Simulation summary

At the r2SCAN level, an O atom (bonded to 3 In; to 4 In without the defect; 3.96 Å from the defect) at interstitial H (charge -1; as a hydroxyl; nearest metals Ga at 2.3 Å, In at 2.5 Å, In at 2.5 Å, In at 2.8 Å and Ga at 2.9 Å) in amorphous In-Ga-Zn oxide (In:Ga:Zn = 3:1:1) (remark: not checked against measurements; a learned potential made the glass; it may ionize in a larger cell; metals trap two of the electrons, and in HSE06 such forms are almost never as stable as charge +1; includes a lasting rearrangement of the glass; without the cell's charged background, about 0.2 eV higher per unit of positive charge; with the core hole its sign may differ) shows an initial-state O 1s binding-energy shift (relative to its element's mean in the defect-free film) of -0.48 eV and an initial-state O 1s binding-energy shift (relative to the same atom without the defect) of -0.12 eV.
At the r2SCAN + transition-state theory with a kT/h prefactor level, regular Al–O bond near the interface between amorphous InGa$_{3}$Zn$_{2}$O$_{8}$ and amorphous Al$_{2}$O$_{3}$ on top of it (0.1 Å into the amorphous InGa3Zn2O8 from interface 1, total charge 0, reaction: among the atoms of Al-O + H2, a step that breaks In-O and H-H and forms In-H, Zn-O and O-H) (remark: one path at one site in one model; a more direct path may be much lower; not checked against measurements) shows a log10 of the zero-point-corrected forward rate per second (at 125 °C) of 2.2 and a log10 of the zero-point-corrected forward rate per second (at 400 °C) of 6.8.
According to r2SCAN, H interstitial in low-density amorphous InGaZnO$_{4}$ (4.75 g/cm³) (charge +1, as a hydroxyl whose O is bonded to Ga at 1.81 Å, Zn at 1.96 Å, with the next O 1.46 Å from H) (remark: a learned potential made the glass; this method's wavenumbers just missed their lab check) has a harmonic O-H stretch wavenumber of 2420 cm-1, a O-H bond length of 1.034 Å and a Bader charge of H of 0.63 e.
At the r2SCAN+rVV10 level, an O atom (in C6H17HfN2O; bonded to H and Hf, and to Hf of the surface) of the adsorbed product of the step O-Hf(NEtMe)3* + H2O → O-Hf(NEtMe)2(OH)* + HNEtMe (earlier: Hf(NEtMe)4 binds at O-H and loses NEtMe as HNEtMe) on hydroxylated monoclinic HfO$_{2}$(-111) surface (2.3 terminal OH/nm², 2.3 bridging OH/nm²) (coverage 0.76 per nm²) (remark: the product may have lower forms) shows a bond length O-H of 0.96 Å, a bond length O-Hf of 2.08 Å, a bond length O-Hf (to the surface) of 2.17 Å and a height above the adsorbate-free surface's top heavy atom of 0.5 Å.
According to r2SCAN+rVV10, polar orthorhombic (Pca21) ZrO2 with Y on 3.12% of the cation sites and V on 3.12% of the cation sites (stress-free, one quasi-random Zr30YVO64 cell) has an effective coordination number of O of 3.3 and a mean bond length of O of 2.127 Å.
At the r2SCAN ΔSCF level, a Zn atom (neighbours O at 1.97, 1.97 and 2.03 Å; H at 1.65 Å; nearest metal In at 2.93 Å; 1.65 Å from the defect) at interstitial H (charge -1; as H on metal; nearest metals Zn at 1.6 Å, In at 1.9 Å, In at 2.9 Å, Zn at 3.1 Å and In at 3.5 Å) in amorphous ternary oxide containing indium and zinc in a mole ratio of 5 to 1 (remark: not checked against measurements; a learned potential made the glass; usually not the lowest form at this charge; without the cell's charged background, about 0.2 eV higher per unit of positive charge) shows a core-level Zn 2p binding-energy shift (relative to its element's mean in the defect-free film) of 0.12 eV.
At the LAK ΔSCF on r2SCAN geometries level, an In atom (neighbours O at 2.03, 2.11, 2.15 and 2.27 Å; H at 1.83 Å; nearest metal Ga at 3.04 Å; 1.83 Å from the defect) at interstitial H (charge -1; as H on metal; nearest metals In at 1.8 Å, In at 2.0 Å, Ga at 2.4 Å, In at 2.9 Å and In at 3.5 Å) in amorphous ternary oxide containing indium and gallium in a mole ratio of 3 to 1 (remark: not checked against measurements; a learned potential made the glass; usually not the lowest form at this charge; includes a lasting rearrangement of the glass; without the cell's charged background, about 0.2 eV higher per unit of positive charge) shows a core-level In 3d binding-energy shift (relative to its element's mean in the defect-free film) of 0.10 eV.
According to BEEF-vdW on rev-vdW-DF2 geometries, an ordered monolayer of the carboxylic acid C12H24O2 (R-COOH → RCOO* + ½ H2, R = undecyl) on Mo(110) (clean surface) (3.58 molecules per nm², 1 per cell) (remark: not checked against measurements; a carboxylate has bent over, and binds through its carbon too) has a reaction energy per molecule (from the uncoated surface and the gas, negative if favourable) of -2.50 eV.
At the r2SCAN level, wurtzite Al$_{0.75}$Sc$_{0.25}$N alloyed with Ga at 50% of the cation sites (stress-free, one quasi-random Ga24Sc12Al12N48 cell, single domain) (remark: not checked against measurements) shows a piezoelectric constant e33 of 1.61 C/m², a piezoelectric constant e31 of -0.55 C/m², a piezoelectric constant e15 of -0.26 C/m² and a piezoelectric constant e31,f of a clamped film of -1.27 C/m².
At the rev-vdW-DF2 level, Pt(PF$_{3}$)$_{3}$(ads) → Pt(PF$_{3}$)$_{2}$(ads) + PF$_{3}$(ads) on PtSi(011) with Si termination, axes b < a < c (remark: this method missed its lab check) shows an activation barrier from the adsorbed reactant of 0.36 eV.
At the CCSD(T)//ωB97X-D3(BJ) level, the gas-phase dissociative ionization e⁻ + toluene → C7H7 (SMILES Cc1[c]cccc1) + H⁺ + 2 e⁻ shows a thermochemical threshold energy at 0 K of 18.39 eV.
According to optB88-vdW//r2SCAN+rVV10, the reaction NH2* + BuSH → SBu* + NH3 (BuSH = butanethiol) on AlN(0001), with NH2 on three in four of the top Al atoms and NH3 on the rest (1.00 nm² cell) (remark: not checked against measurements; the polar slab has an unscreened field) has a reaction energy (from the separated reactants to the adsorbed products) of -0.14 eV, a reaction energy (from the separated reactants to the separated products) of 0.18 eV and a desorption energy of the gaseous product of 0.32 eV.